formula	system	method	remark	transition level above valence band of amorphous HfO2 (+2/+1) [eV]	transition level above valence band of amorphous HfO2 (+1/0) [eV]
N replacing O near the interface of an amorphous HfO2 layer on amorphous SiO2	within a-HfO2, 1.3 Å beyond interface 1, first shell of 3 Hf	TASK	one site in one model; a metastable level in HSE06; includes a wider rearrangement of the stack; not converged with the cell's size; the same calculation in HSE06 missed its lab check	1.92	1.00